{"formula": "triclinic CrCo3Te4Br4", "sg": "P1, triclinic", "xc": "r²SCAN+rVV10", "remark": "doubtful: it includes the strain energy of another functional's geometry", "mixing energy relative to CoTeBr and CrTeBr in the C2/m structure [meV per atom]": 17.17}
{"formula": "triclinic CrCoTe2Br2", "sg": "P-1, triclinic", "xc": "optB88-vdW", "remark": "doubtful: it includes the strain energy of another functional's geometry", "mixing energy relative to CoTeBr and CrTeBr in the C2/m structure [meV per atom]": 25.32}